crystal & space group & method & remark & energy of mixing ΔE$_{mix}$ (reference states: KFeAlH$_6$ and KFeGaH$_6$, both in space group P312) [meV per atom] \\
\hline
K$_2$Fe$_2$AlGaH$_{12}$ & C2, No. 5 & LDA & doubtful: it includes the strain energy of another functional's geometry & -0.300 \\